{"formula": "amorphous In-Ga-Zn-O (In:Ga:Zn = 1:1:4)", "case": "O atom (neighbours Ga at 1.91 Å (which has 4 O), Ga at 1.98 Å (4 O), Zn at 2.03 Å (4 O), In at 2.29 Å (5 O); 3.05 Å from the defect) at an O vacancy (charge +2; the missing O was bonded to 2 In and 2 Zn; nearest metals Zn at 2.2 Å, Zn at 2.2 Å, Ga at 2.7 Å, In at 2.8 Å and In at 2.9 Å)", "xc": "r2SCAN with a full core hole", "remark": "such values missed their lab check; a learned potential made the glass", "shift of the onset of the O K-edge absorption (relative to the same atom without the defect) [eV]": 0.67, "shift of the centroid of the O K-edge absorption (relative to the same atom without the defect) [eV]": 0.20}
{"formula": "diffusion of In along the (11-22)[1-100] symmetric tilt GB in hcp Ru", "xc": "DFT-r2SCAN", "remark": "this method missed its lab check", "energy of the substitutional In above the most stable state of In there [eV]": 0.00, "energy of the pair of substitutional In and a vacancy on Ru sites above the most stable state of In there [eV]": 1.78}
{"formula": "Si2Cl6* on Si-terminated CoSi2(111) at a preadsorbed Cp coverage of 3.4 nm⁻²", "case": "slab area 1.49 × 10⁻¹⁴ cm² per cell", "xc": "r2SCAN+rVV10//rev-vdW-DF2", "remark": "the same calculation in rev-vdW-DF2 missed its lab check on clean surfaces; the search may have missed a lower arrangement of the layer; the clean surface's cell may differ in width", "change in adsorption energy from the clean surface (positive if weaker) [eV]": -0.11}
{"formula": "gallium arsenide GaAs", "case": "complex of Si at the As position and an As vacancy, charge 0, C1 symmetry, local vibrational mode: the 3rd highest of 3, mainly a stretch of Ga-Si", "xc": "DFT-r2SCAN", "share of the mode's kinetic energy (on the defect's Si)": 0.73, "share of the mode's kinetic energy (on a Ga 2.41 Å from the defect's Si)": 0.14, "share of the mode's kinetic energy (on a Ga 2.35 Å from the defect's Si)": 0.08, "angle of the motion from a ⟨110⟩ direction (for the defect's Si) [degrees]": 17}
{"formula": "fluorinated α-phase Al2O3(0001) with 10.2 F per square nanometre", "case": "reaction Al* + 3 F* + NH3(g) → Al vacancy + AlF2(NH2)(g) + HF(g) at a top Al atom (originally bonded to 3 F and 3 O), rebuilt surface, 1.37 nm² simulation cell", "xc": "HSE06-D3(BJ)//r2SCAN+rVV10", "remark": "r2SCAN+rVV10 missed its lab check on which materials etch; the surface has many rebuilt forms, and lower ones may exist", "overall reaction energy per atom removed [eV]": 5.36}
{"formula": "thermal ALD of W on W(110) from WCl5, then SiH4", "case": "doses: 10 Pa for 2 s then 100 Pa for 10 s, with 5 s purges", "xc": "a mean-field microkinetic model on optB88-vdW//rev-vdW-DF2 (worse than guessing on published processes)", "remark": "this model missed its lab check; some by-products' volatility is assumed", "highest temperature of the ALD window (scanned from 50 to 400 °C) [°C]": 400}
{"formula": "Mo", "sg": "#229", "case": "ordered alloy with Ga substituting for 1 of 16 Mo atoms, neutral Mo15Ga supercell, space group Pm-3m", "xc": "DFT-r2SCAN", "mean lattice constant a (of the host's cell) [Å]": 3.146}
{"formula": "orthorhombic (Pca2_1) Hf0.5Zr0.5O2(001) ferroelectric capacitor with W(110) electrodes at zero bias", "case": "8 cation planes thick, ordered alloy, bcc W strained to fit the film, abrupt single-domain model, polarization counted from cubic fluorite, with Y in place of all the outermost cations and 1/2 O removed for each outermost cation at its top interface, at the bottom electrode", "xc": "PBEsol on r2SCAN+rVV10 geometries", "remark": "the same calculation in r2SCAN+rVV10 missed its lab check; includes any change in the interface's bonding", "change in the electron barrier on polarization switching (pointing away from the electrode minus toward it) [eV]": -0.56}
{"formula": "4H-SiC", "case": "complex of F at the C position and N at the C position, 4H polytype, charge -1, C1 symmetry, atom: the defect's N, with 3 Si as neighbours", "xc": "RPBE at r2SCAN's lattice", "single-atom (Einstein) wavenumber (stiffest axis, with all other atoms held) [cm-1]": 812}
{"formula": "bare Ta(110)", "case": "Si atom (in SiH; bonded to H, and to 4 Ta of the surface) of reacted SiH4 (split into SiH (on Ta) and 3 × H (on Ta)), coverage 0.81 per nm²", "xc": "PBEsol ΔSCF on r2SCAN+rVV10 geometries", "remark": "its lab check passed, but had no case like this; other products may be lower", "core-level Si 2p3/2 binding energy (from the Fermi level, calibrated to one measured line) [eV]": 98.49}
{"formula": "rutile TiO2", "case": "Os at the Ti position, charge -1, spin 1/2, about C2h symmetry, nucleus: O with 3 Ti at 1.92 to 2.03 Å, 4.09 Å from the atom with the most spin, mean of 4 alike", "xc": "DD-PBE0 on HSE06 geometries", "remark": "the sign means little, as η is near 1", "quadrupole coupling eQVzz/h of ¹⁷O [MHz]": 1.44}
{"formula": "a-InGaO (In:Ga = 1:2)", "case": "O atom (bonded to 2 In and 2 Ga; 2.54 Å from the defect) at interstitial H (charge +1; as a hydroxyl; nearest metals Ga at 2.3 Å, In at 2.7 Å, Ga at 3.1 Å, In at 3.3 Å and Ga at 3.3 Å)", "xc": "DFT-r2SCAN", "remark": "such values missed their lab check; a learned potential made the glass", "quadrupole coupling C_Q of ¹⁷O [MHz]": -1.64, "field-gradient asymmetry η": 0.24}